crystal	space group	system	method	E_surf [J m⁻²]
barium holmium nickel oxide (BaHo2NiO5)	Immm	(011) surface	r²SCAN+U	1.20
Ti4ON	P2/m	(201) surface	r2SCAN	2.14